We ran DD-RSH-CAM on Y on Ge's site in zinc-blende GeSi (space group F-43m) and found that its distance from the Y atom to its nearest neighbour, Si (charge +1) is 2.71 Å, its displacement of the Y atom from the lattice site (charge +1) is 1.16 Å, its distance from the Y atom to its nearest neighbour, Si (charge 0) is 2.71 Å, its displacement of the Y atom from the lattice site (charge 0) is 1.12 Å, its distance from the Y atom to its nearest neighbour, Si (charge -1) is 2.73 Å and its displacement of the Y atom from the lattice site (charge -1) is 1.10 Å.
We ran HSE06 hybrid DFT on carbon-site yttrium (YC) in 3C-silicon carbide and found that its distance from the Y atom to its nearest neighbour, Si (charge +4) is 2.47 Å, its displacement of the Y atom from the lattice site (charge +4) is 1.02 Å, its distance from the Y atom to its nearest neighbour, Si (charge +3) is 2.45 Å, its displacement of the Y atom from the lattice site (charge +3) is 1.04 Å, its distance from the Y atom to its nearest neighbour, Si (charge +2) is 2.46 Å and its displacement of the Y atom from the lattice site (charge +2) is 0.97 Å.